{"compound": "In2Al2GaSb5 (indium aluminum gallium antimonide)", "space_group": "#5", "method": "GGA-PBEsol", "V/N [A^3/atom]": 31}
{"compound": "InGaS2 (indium gallium sulfide)", "system": "two-dimensional (2D) nanosheet, uniaxial ε = +1% along the shortest lattice translation", "method": "PBE0@PBE", "calculated direct band gap [eV]": 3.402}
{"compound": "WMoO6", "space_group": "Pmc21", "method": "rVV10", "remark": "without LO-TO splitting", "highest-frequency Γ mode without LO–TO splitting [cm⁻¹]": 1012}
{"compound": "KLaNBr", "space_group": "R3m", "system": "+1.6% biaxial strain in the (11-20) plane, other dimensions held", "method": "GGA-PBEsol", "avg. NN distance r_NN [Å]": 2.788, "shortest La nearest-neighbour distance [Å]": 2.406, "maximum distance from La to its first-shell neighbors [Å]": 2.423}